First-principles data

1. orthorhombic zinc cadmium selenide ZnCdSe$_{2}$ (Pmc2$_{1}$, No. 26): DFT-LDA (remark: doubtful: it includes the strain energy of another functional's geometry) formation energy -0.58 eV/atom
2. monoclinic Al$_{3}$BN$_{2}$As$_{2}$ (Cm, No. 8): HSE formation energy -0.59 eV/atom
3. tetragonal intermetallic ScIrPtSn (I-4m2, No. 119): GGA-PBEsol formation energy -0.80 eV/atom
4. rhombohedral tin germanide SnGe$_{3}$ (R-3m, No. 166): PBEsol+SOC (remark: doubtful: it includes the strain energy of another functional's geometry) formation energy 0.04 eV/atom
5. cubic intermetallic Fe$_{2}$CoSn (F-43m, No. 216): HSE formation energy 0.01 eV/atom
6. SrMgIn3 (I-4m2): rSCAN (remark: doubtful: it includes the strain energy of another functional's geometry) formation energy -0.44 eV/atom
7. orthorhombic hafnium titanium sulfide HfTiS$_{4}$ (Pmn2$_{1}$, No. 31): HSE (remark: doubtful: it includes the strain energy of another functional's geometry) formation energy -1.44 eV/atom
8. triclinic Y$_{2}$In$_{2}$SeS$_{5}$ (P1, No. 1): SevenNet-0 (machine-learned potential) formation energy -1.25 eV/atom
9. orthorhombic Au$_{2}$TeS (Cmc2$_{1}$, No. 36): PET-MAD-S 1.6 (machine-learned potential) formation energy 0.07 eV/atom
10. tetragonal lithium rubidium sodium sulfide LiRbNa$_{2}$S$_{2}$ (P4mm, No. 99): DFT-LDA formation energy -1.07 eV/atom
11. tetragonal gold bismuth fluoride AuBiF$_{4}$ (I4$_{1}$/amd, No. 141): DFT-LDA (remark: doubtful: it includes the strain energy of another functional's geometry) formation energy -1.74 eV/atom
12. orthorhombic intermetallic SrCaPd$_{2}$Zn (Imm2, No. 44): DFT-LDA (remark: doubtful: it includes the strain energy of another functional's geometry) formation energy -0.62 eV/atom
13. monoclinic LuBrI$_{2}$ (P2$_{1}$/m, No. 11): vdW-DF-cx (remark: doubtful: it relaxed to a cell whose proportions differ from the given one's by over 8%) formation energy -2.05 eV/atom
14. tetragonal intermetallic Hf$_{2}$TiAg (P4/mmm, No. 123): r²SCAN formation energy -0.02 eV/atom
15. tetragonal intermetallic Mo$_{2}$Ga (I4/mmm, No. 139): HSE (remark: doubtful: it includes the strain energy of another functional's geometry) formation energy -0.08 eV/atom
16. tetragonal silver silicide Ag$_{4}$Si (I-42m, No. 121): GGA-PBEsol formation energy 0.07 eV/atom
17. tetragonal GaAl$_{4}$P$_{2}$As$_{3}$ (I-4m2, No. 119): rev-vdW-DF2 formation energy -0.51 eV/atom
18. cubic intermetallic LuAgZn$_{2}$ (Fm-3m, No. 225): r²SCAN formation energy -0.26 eV/atom
19. tetragonal Cs$_{2}$MgSiS$_{4}$ (I-42m, No. 121): PET-OMAD-S (machine-learned potential) formation energy -1.17 eV/atom
20. CdHg4SeS2Te2 (Cm): r²SCAN formation energy -0.29 eV/atom
21. W2IrRu (P4/mmm): DFT-LDA formation energy -0.13 eV/atom
22. Mg2NiAu (Fm-3m): DFT-LDA formation energy -0.38 eV/atom
23. triclinic intermetallic TaNbW$_{8}$Mo$_{2}$ (P-1, No. 2): BEEF-vdW formation energy -0.07 eV/atom
24. rhombohedral ZnInPS (R3m, No. 160): GGA-PBEsol formation energy -0.45 eV/atom
25. cubic Na$_{3}$AsS$_{4}$ (sodium thioarsenate) (I-43m, No. 217): HSE formation energy -0.84 eV/atom
26. tetragonal K$_{2}$TeBr$_{4}$ (I4/mmm, No. 139): rSCAN formation energy -1.37 eV/atom
27. orthorhombic beryllium mercury zinc sulfide BeHgZnS$_{3}$ (Imm2, No. 44): DFT-LDA formation energy -0.72 eV/atom
28. hexagonal ZrMoS$_{2}$Te$_{2}$ (P-6m2, No. 187): r²SCAN+rVV10 formation energy -0.99 eV/atom
29. SrPtAs2 (P2/m): RPA@r²SCAN (remark: doubtful: it includes the strain energy of another functional's geometry) formation energy -0.88 eV/atom
30. monoclinic intermetallic NiCo$_{4}$Pd (P2/m, No. 10): N12 formation energy 0.05 eV/atom
31. tetragonal potassium sodium mercury telluride KNaHgTe$_{2}$ (I-4m2, No. 119): r²SCAN formation energy -0.81 eV/atom
32. K2PbBiSb (Ima2): optB86b-vdW (remark: doubtful: it includes the strain energy of another functional's geometry) formation energy -0.21 eV/atom